First-principles data

- α-cristobalite SiO₂ (101) with silanol number α_OH = 4.9 nm⁻² (single silanols), C atom (in C7H12NZr; bonded to H, 2 C and Zr; one of 5 alike) of the adsorbed product of the step O-Zr(C5H5)(NMe2)2* → O-ZrH(C5H5)(NMe2)* + MeN=CH2 (earlier: ZrCp(NMe2)3 binds at O-H and loses NMe2 as HNMe2), areal coverage of 0.61 per square nanometer: PBEsol ΔSCF on r²SCAN+rVV10 geometries (remark: not checked against measurements; the product may have lower forms) core-level C 1s binding-energy shift (relative to C bonded to H, 2 C and Zr in gaseous ZrCp(NMe2)3) 0.53 eV